crystal, space group, method, result
RhAg4Zn5, P4/mmm, r²SCAN, mean Bader charge on rhodium atoms -0.58 e; mean Bader charge on silver atoms -0.27 e; mean Bader charge on zinc atoms 0.33 e
CsCdHfF7, Cmcm, r2SCAN shifted to the HSE06 gap, "E_onset (direct absorption, α = 1/μm) 8.06 eV; theoretical absorption edge offset above Eg 0.67 eV; E_onset (direct absorption, α = 10/μm) 8.67 eV; optical absorption coefficient for vertical transitions at a wavelength of 589 nm 0.00 per μm; ideal solar cell efficiency for a 0.5 μm thick absorber with direct absorption only 0.0 %"
orthorhombic tungsten(VI) fluoride, -, r2SCAN+rVV10, avg. Bader vol. (W) 8.1 Å^3; avg. Bader vol. (F) 14.4 Å^3
Ni12Ga3As, P4/mmm, r²SCAN, electron occupation of the 4s subshell per arsenic atom 1.7; occupied As 4s band centre relative to EF -12.58 eV; electron occupation of the 4p subshell per arsenic atom 3.7; occupied As 4p band centre relative to EF -5.79 eV
Cs3In2PuBr9, C2/m, r2SCAN+rVV10, atomic volume 38.4 A^3/atom
AgIrO4, P-1, r²SCAN, enthalpy of formation -0.49 eV/atom
Tl2CrPu3O12, C2/m, r²SCAN, site-projected magnetic moment of Cr 2.13 μ_B
Zr3Mn3Ge2Si, P-62m, r²SCAN, zz component of the Zr electric-field-gradient tensor in its principal axis system -1.84 ×10²¹ V/m²; (Vxx − Vyy)/Vzz at the Zr site 0.36; unsigned quadrupole coupling constant (QCC) of Zr 7.83 MHz; highest NQR transition frequency for Zr 2.29 MHz; zz component of the Mn electric-field-gradient tensor in its principal axis system 1.04 ×10²¹ V/m²; (Vxx − Vyy)/Vzz at the Mn site 0.31